Calculated properties

* the reaction CH3C(C)CHC(C)CH3* → CH3C(C)CH* + CH3CC* on Ru(0001) precovered with 3.9 N per nm², 1.02 nm² cell: harmonic transition-state theory on RPBE//rev-vdW-DF2 (remark: the layer rearranges into a higher form than its reference, and a lower one may exist; the search may have missed a lower arrangement of the layer) 200 °C forward rate constant, log10(k/s⁻¹) -1.3, 300 °C forward rate constant, log10(k/s⁻¹) 1.3, 400 °C forward rate constant, log10(k/s⁻¹) 3.1, log10 of the reverse reaction rate per site in s⁻¹ at unit coverages and 300 °C 6.0